Computed values

Ge<sub>2</sub>CrMoTe<sub>6</sub>, freestanding sheet
functional: SevenNet-0 (machine-learned potential)
remark: doubtful: the cell and its end members may not have kept one structure
mixing energy relative to isostructural GeCrTe<sub>3</sub> and GeMoTe<sub>3</sub> sheets: 6.507 meV/atom